{"compound": "the gas-phase ligand exchange Ni(CH2CHCH2)Cp + GeH4 → NiHCp + GeH3CH2CHCH2", "method": "PBE0-D3(BJ)//ωB97X-D3(BJ)", "remark": "not checked against measurements", "enthalpy change of the reaction at 298 K [kJ/mol]": 105.5}
{"compound": "gas-phase abstraction ScCp2Cl + H → ScCp2 + HCl", "method": "PBE0-D3(BJ)//ωB97X-D3(BJ)", "remark": "the same calculation in ωB97M-V missed its lab check on transition metals' reaction enthalpies", "enthalpy change of the reaction at 298 K [kJ/mol]": 55.4}
{"compound": "the gas-phase protolysis Al(CH3)ClF + HF → AlClF2 + CH4", "method": "r2SCAN-D4//ωB97X-D3(BJ)", "enthalpy change of the reaction at 298 K [kJ/mol]": -168.1}
{"compound": "the gas-phase protolysis Cu(P(CH3)3)(acac) + N2H4 → Cu(P(CH3)3)(NH2NH) + Hacac", "system": "Hacac: acetylacetone (enol), acac: acetylacetonate", "method": "PBE0-D3(BJ)//ωB97X-D3(BJ)", "remark": "the same calculation in ωB97M-V missed its lab check on transition metals' reaction enthalpies", "enthalpy change of the reaction at 298 K [kJ/mol]": 112.1}
{"compound": "gas-phase protolysis Ni(tmeda)ClF + HF → Ni(tmeda)F2 + HCl", "system": "tmeda: tetramethylethylenediamine", "method": "ωB97M-V//ωB97X-D3(BJ)", "remark": "this method missed its lab check on transition metals' reaction enthalpies", "enthalpy change of the reaction at 298 K [kJ/mol]": 58.5, "reaction Gibbs energy ΔrG at 100 °C and 1 bar [kJ/mol]": 57.3, "reaction Gibbs energy ΔrG at 200 °C and 1 bar [kJ/mol]": 56.9, "reaction Gibbs energy ΔrG at 300 °C and 1 bar [kJ/mol]": 56.5, "reaction Gibbs energy ΔrG at 400 °C and 1 bar [kJ/mol]": 56.1}
{"compound": "gas-phase protolysis MoH2(EtCp)2 + HCl → MoH(EtCp)2Cl + H2", "method": "ωB97M-V//ωB97X-D3(BJ)", "remark": "this method missed its lab check on transition metals' reaction enthalpies", "enthalpy change of the reaction at 298 K [kJ/mol]": -53.8, "reaction Gibbs energy ΔrG at 100 °C and 1 bar [kJ/mol]": -42.7, "reaction Gibbs energy ΔrG at 200 °C and 1 bar [kJ/mol]": -39.9, "reaction Gibbs energy ΔrG at 300 °C and 1 bar [kJ/mol]": -37.2, "reaction Gibbs energy ΔrG at 400 °C and 1 bar [kJ/mol]": -34.7}
{"compound": "gas-phase oxidative addition IrCp + HCl → IrHCpCl", "method": "PW6B95-D3(BJ)//ωB97X-D3(BJ)", "remark": "the same calculation in ωB97M-V missed its lab check on transition metals' reaction enthalpies; strong spin-orbit coupling is left out", "enthalpy change of the reaction at 298 K [kJ/mol]": -340.8}
{"compound": "the gas-phase ligand exchange MoOCl4 + GeH4 → MoH(O)Cl3 + GeH3Cl", "method": "CCSD(T)//ωB97X-D3(BJ)", "remark": "not checked against measurements", "enthalpy change of the reaction at 298 K [kJ/mol]": -14.6}
{"compound": "gas-phase reaction Sc(NH2)2Cl + NH3 → Sc(NH2)3 + HCl", "method": "r2SCAN-D4//ωB97X-D3(BJ)", "remark": "the same calculation in ωB97M-V missed its lab check on transition metals' reaction enthalpies", "enthalpy change of the reaction at 298 K [kJ/mol]": 126.1}
{"compound": "vapor-phase conversion of CoCl2 into CoH(SiHCl2)Cl2 via SiH2Cl2 oxidative addition", "method": "PW6B95-D3(BJ)//ωB97X-D3(BJ)", "remark": "the same calculation in ωB97M-V missed its lab check on transition metals' reaction enthalpies; a species has a lower, rearranged form", "enthalpy change of the reaction at 298 K [kJ/mol]": 217.1}
{"compound": "the gas-phase protolysis TiCp(OH)Cl2 + H2O → TiCp(OH)2Cl + HCl", "method": "CCSD(T)//ωB97X-D3(BJ)", "remark": "the same calculation in ωB97M-V missed its lab check on transition metals' reaction enthalpies", "enthalpy change of the reaction at 298 K [kJ/mol]": 32.4}
{"compound": "gas-phase oxidative addition Rh(C2H4)2(acac) + HI ⟶ RhH(C2H4)2I(acac)", "system": "acac: acetylacetonate", "method": "r2SCAN-D4//ωB97X-D3(BJ)", "remark": "the same calculation in ωB97M-V missed its lab check on transition metals' reaction enthalpies; a species has a lower, rearranged form", "enthalpy change of the reaction at 298 K [kJ/mol]": -29.9}
{"compound": "gas-phase reaction of Hf(N(CH3)2)4 with OH to form Hf(CH3NCH2)(N(CH3)2)3 and H2O", "method": "ωB97M-V//ωB97X-D3(BJ)", "remark": "this method missed its lab check on transition metals' reaction enthalpies", "enthalpy change of the reaction at 298 K [kJ/mol]": -118.2, "reaction Gibbs energy ΔrG at 100 °C and 1 bar [kJ/mol]": -126.5, "reaction Gibbs energy ΔrG at 200 °C and 1 bar [kJ/mol]": -129.3, "reaction Gibbs energy ΔrG at 300 °C and 1 bar [kJ/mol]": -132.1, "reaction Gibbs energy ΔrG at 400 °C and 1 bar [kJ/mol]": -135.1}
{"compound": "vapor-phase conversion of Ru(CH2CHCHCH2)(CO)2 into RuH(CH2CHCHCH2)(OH)(CO)2 via H2O oxidative addition", "method": "PW6B95-D3(BJ)//ωB97X-D3(BJ)", "remark": "the same calculation in ωB97M-V missed its lab check on transition metals' reaction enthalpies; a species has a lower, rearranged form", "enthalpy change of the reaction at 298 K [kJ/mol]": 16.5}
{"compound": "vapor-phase ligand metathesis of ScBr3 with SiH2Cl2 giving ScHBr2 and SiHBrCl2", "method": "CCSD(T)//ωB97X-D3(BJ)", "remark": "not checked against measurements", "enthalpy change of the reaction at 298 K [kJ/mol]": 141.5}
{"compound": "gas-phase reaction HfCl3F + HF → HfCl2F2 + HCl", "method": "PBE0-D3(BJ)//ωB97X-D3(BJ)", "remark": "the same calculation in ωB97M-V missed its lab check on transition metals' reaction enthalpies", "enthalpy change of the reaction at 298 K [kJ/mol]": -18.3}
{"compound": "the gas-phase ligand exchange SiBr4 + SiCl4 → SiBr3Cl + SiBrCl3", "method": "ωB97M-V//ωB97X-D3(BJ)", "remark": "not checked against measurements", "enthalpy change of the reaction at 298 K [kJ/mol]": 1.2, "reaction Gibbs energy ΔrG at 100 °C and 1 bar [kJ/mol]": -8.0, "reaction Gibbs energy ΔrG at 200 °C and 1 bar [kJ/mol]": -10.6, "reaction Gibbs energy ΔrG at 300 °C and 1 bar [kJ/mol]": -13.3, "reaction Gibbs energy ΔrG at 400 °C and 1 bar [kJ/mol]": -15.9}
{"compound": "the gas-phase reaction MoOF4 + Si(OOH)(OSiH3)3 → Mo(OOSi(OSiH3)3)(OH)F4", "system": "second reactant: a molecular model of a hydroperoxide; surface modeled: silica", "method": "PW6B95-D3(BJ)//ωB97X-D3(BJ)", "remark": "not checked against measurements; the new group bends back onto the metal, which a surface may not allow", "enthalpy change of the reaction at 298 K [kJ/mol]": 3.4}
{"compound": "gas-phase reaction RuO(OH)2F2 + H2O → RuO(OH)3F + HF", "method": "ωB97M-V//ωB97X-D3(BJ)", "remark": "this method missed its lab check on transition metals' reaction enthalpies", "enthalpy change of the reaction at 298 K [kJ/mol]": -16.6, "reaction Gibbs energy ΔrG at 100 °C and 1 bar [kJ/mol]": -13.6, "reaction Gibbs energy ΔrG at 200 °C and 1 bar [kJ/mol]": -12.9, "reaction Gibbs energy ΔrG at 300 °C and 1 bar [kJ/mol]": -12.2, "reaction Gibbs energy ΔrG at 400 °C and 1 bar [kJ/mol]": -11.7}
{"compound": "the gas-phase ligand exchange RuHCl3 + BH3 → RuH2Cl2 + BH2Cl", "method": "r2SCAN-D4//ωB97X-D3(BJ)", "remark": "not checked against measurements; a ground state's spin is unsure", "enthalpy change of the reaction at 298 K [kJ/mol]": -95.3}
{"compound": "the gas-phase oxygen transfer WCp2 + N2O → WOCp2 + N2", "method": "r2SCAN-D4//ωB97X-D3(BJ)", "remark": "the same calculation in ωB97M-V missed its lab check on transition metals' reaction enthalpies; strong spin-orbit coupling is left out", "enthalpy change of the reaction at 298 K [kJ/mol]": -389.2}
{"compound": "the gas-phase abstraction MoOCl4 + GeH3 → MoOCl3 + GeH3Cl", "method": "ωB97M-V//ωB97X-D3(BJ)", "remark": "this method missed its lab check on transition metals' reaction enthalpies", "enthalpy change of the reaction at 298 K [kJ/mol]": -229.3, "reaction Gibbs energy ΔrG at 100 °C and 1 bar [kJ/mol]": -240.3, "reaction Gibbs energy ΔrG at 200 °C and 1 bar [kJ/mol]": -242.8, "reaction Gibbs energy ΔrG at 300 °C and 1 bar [kJ/mol]": -245.2, "reaction Gibbs energy ΔrG at 400 °C and 1 bar [kJ/mol]": -247.5}
{"compound": "the gas-phase insertion SnCl2 + SiCl2 → Sn(SiCl3)Cl", "method": "PW6B95-D3(BJ)//ωB97X-D3(BJ)", "enthalpy change of the reaction at 298 K [kJ/mol]": -104.7}
{"compound": "the gas-phase ligand exchange Pt(CH3)2(cod) + Al(N(CH3)2)3 → Pt(N(CH3)2)(CH3)(cod) + Al(N(CH3)2)2(CH3)", "system": "cod: 1,5-cyclooctadiene", "method": "PW6B95-D3(BJ)//ωB97X-D3(BJ)", "remark": "not checked against measurements", "enthalpy change of the reaction at 298 K [kJ/mol]": 77.3}
{"compound": "vapor-phase ligand metathesis of TiF4 with TiCl4 giving TiClF3 and TiCl3F", "method": "ωB97M-V//ωB97X-D3(BJ)", "remark": "not checked against measurements", "enthalpy change of the reaction at 298 K [kJ/mol]": 2.2, "reaction Gibbs energy ΔrG at 100 °C and 1 bar [kJ/mol]": -6.7, "reaction Gibbs energy ΔrG at 200 °C and 1 bar [kJ/mol]": -9.2, "reaction Gibbs energy ΔrG at 300 °C and 1 bar [kJ/mol]": -11.7, "reaction Gibbs energy ΔrG at 400 °C and 1 bar [kJ/mol]": -14.3}
{"compound": "gas-phase reaction Si(CH3)2(N(CH3)2)(NH2) + NH3 → Si(CH3)(N(CH3)2)(NH2)2 + CH4", "method": "PW6B95-D3(BJ)//ωB97X-D3(BJ)", "enthalpy change of the reaction at 298 K [kJ/mol]": -70.5}
{"compound": "gas-phase protolysis Cu(dmap)2 + HI → Cu(dmap)I + Hdmap", "system": "Hdmap: 1-dimethylamino-2-propanol, dmap: 1-dimethylamino-2-propoxide", "method": "r2SCAN-D4//ωB97X-D3(BJ)", "remark": "the same calculation in ωB97M-V missed its lab check on transition metals' reaction enthalpies", "enthalpy change of the reaction at 298 K [kJ/mol]": -28.7}
{"compound": "the gas-phase abstraction Ir(EtCp)(CO)2 + CH3 → Ir(cyclo[C(CH2CH2)CHCHCHCH])(CO)2 + CH4", "method": "r2SCAN-D4//ωB97X-D3(BJ)", "remark": "the same calculation in ωB97M-V missed its lab check on transition metals' reaction enthalpies", "enthalpy change of the reaction at 298 K [kJ/mol]": -17.0}
{"compound": "gas-phase reaction Ru(chd)(CO)2 + Si(OH)2(OSiH3)2 → RuH(OSi(OH)(OSiH3)2)(chd)(CO)2", "system": "second reactant: a molecular model of a geminal silanol; surface modeled: silica; chd: 1,3-cyclohexadiene", "method": "PBE0-D3(BJ)//ωB97X-D3(BJ)", "remark": "not checked against measurements; the new group bends back onto the metal, which a surface may not allow", "enthalpy change of the reaction at 298 K [kJ/mol]": -43.2}
{"compound": "vapor-phase ligand metathesis of Si(OCH3)4 with AlCl3 giving SiCl(OCH3)3 and Al(CH3O)Cl2", "method": "r2SCAN-D4//ωB97X-D3(BJ)", "remark": "not checked against measurements", "enthalpy change of the reaction at 298 K [kJ/mol]": 24.5}
{"compound": "vapor-phase ligand metathesis of HfI4 with BCl3 giving HfClI3 and BCl2I", "method": "PBE0-D3(BJ)//ωB97X-D3(BJ)", "remark": "not checked against measurements", "enthalpy change of the reaction at 298 K [kJ/mol]": 13.6}
{"compound": "gas-phase protolysis SiH(N(CH3)2)3 + HCl → SiHCl(N(CH3)2)2 + HN(CH3)2", "method": "r2SCAN-D4//ωB97X-D3(BJ)", "enthalpy change of the reaction at 298 K [kJ/mol]": -44.7}